Computed values

formula & space group & system & method & remark & axial hyperfine parameter b of copper-63 (A∥ = a$_{iso}$ + 2b) [MHz] \\
\hline
zinc-blende gallium phosphide & F$\bar{4}$3m & $\mathrm{Cu_{Ga}}$, charge -1, spin 1/2, about C1 symmetry, nucleus: Cu with 4 P at 2.29 to 2.30 Å, part of the defect and with the most spin & DD-PBE0 on HSE06 geometries & transition-metal guests' couplings missed their lab check; the orbital term is left out, and may be large & -75.5 \\